DFT results

* reaction Mo((CH3)3CN)2(NH)* → Mo((CH3)3CN)(NH)* + (CH3)3CN* on Mo/N-terminated β-Mo2N(001): optB88-vdW//rev-vdW-DF2 (remark: the same calculation in rev-vdW-DF2 missed its lab check; the program warned about an electronic state) activation barrier relative to the adsorbed reactant 1.08 eV
* Lu2MgGe2 (P4/mbm, No. 127), r2SCAN structure: r²SCAN + SOC + Boltzmann transport with a constant mean free path (remark: not checked against measurements) transverse orbital magnetoresistance ratio averaged over three axes for field times mean free path of 100 T nm 2.6 %, transverse orbital magnetoresistance ratio averaged over three axes for field times mean free path of 1000 T nm 70 %, ordinary (orbital) longitudinal magnetoresistance averaged over three axes at a field–mean-free-path product of 100 T nm 0.85 %, ordinary (orbital) longitudinal magnetoresistance averaged over three axes at a field–mean-free-path product of 1000 T nm 16 %
* aqueous Si-O scission with H3PO4 as the etching species (Si(OSiH3)2Cl-OSiH3 cluster for SiO2), 3 further explicit waters, etchant at 1 mol/L, associative path: ωB97M-V/SMD//B3LYP-D4 (remark: this method missed its lab check) E_elec(RC) rel. to isolated reactants -42.2 kJ mol⁻¹, ΔE‡_el (separated reactants → TS1, Si-O bond formation) -29.5 kJ mol⁻¹, relative electronic energy of the adduct intermediate (separated reactants set to zero) -44.2 kJ mol⁻¹, ΔE(TS2, Si–O cleavage + H transfer) vs. separated reactants 1.3 kJ mol⁻¹, ΔE_elec of the product complex vs. separated reactants -27.3 kJ mol⁻¹
* neutral Ir atom interacting with a neutral Pb atom in vacuum, lowest electronic state found, relative to the separate atoms: scalar-relativistic ωB97M-V (remark: not checked against measurements) pair interaction energy at an interatomic distance of 0.45 Å 8217.1 eV, pair interaction energy at an interatomic distance of 0.5 Å 5706.2 eV, pair interaction energy at an interatomic distance of 0.6 Å 2982.1 eV, pair interaction energy at an interatomic distance of 0.7 Å 1676.6 eV, pair interaction energy at an interatomic distance of 0.8 Å 984.0 eV, pair interaction energy at an interatomic distance of 0.9 Å 597.9 eV